Simulation summary

[HSE06] Sc4GeTe3 [Cmmm]: calculated band gap = 0.00 eV